| crystal | symmetry | theory | result |
|---|---|---|---|
| MgCO3 (magnesium carbonate) | P321, #150 | r2SCAN meta-GGA | C11 256 GPa; C12 75.5 GPa; C13 56.9 GPa; C33 172 GPa; C44 32.7 GPa; C14 17.1 GPa |
| In3AsSe3 | Cm, #8 | r²SCAN+rVV10 and r²SCAN | C44 21.5 GPa; C55 14.0 GPa; C66 10.9 GPa; C15 0.3 GPa; C25 3.0 GPa; C35 -9.3 GPa |
| TiP2S6 | Fdd2, #43 | r²SCAN+rVV10 and r²SCAN | C11 17.7 GPa; C12 9.3 GPa; C13 3.2 GPa; C22 23.4 GPa; C23 15.6 GPa; C33 57.4 GPa |
| gamma-manganese tetraphosphide | - | r2SCAN meta-GGA | C44 97.6 GPa; C55 113 GPa; C66 172 GPa; C15 -18.3 GPa; C25 16.1 GPa; C35 -17.7 GPa |
| TlSrVO4 | P212121, #19 | r2SCAN meta-GGA | C44 31.9 GPa; C55 30.5 GPa; C66 26.4 GPa |
| Sr5(BO3)3Br | C2221 | r2SCAN meta-GGA | C11 161 GPa; C12 45.3 GPa; C13 59.2 GPa; C22 104 GPa; C23 54.7 GPa; C33 119 GPa |
| Hf3Pd4Bi2Sb2 | I-42m, #121 | r2SCAN meta-GGA | C11 154 GPa; C12 88.6 GPa; C13 85.6 GPa; C33 152 GPa; C44 47.6 GPa; C66 55.3 GPa |
| MgFeTi4O10 | Amm2 | r²SCAN+U and HSE06 | C11 279 GPa; C12 117 GPa; C13 103 GPa; C22 319 GPa; C23 158 GPa; C33 290 GPa |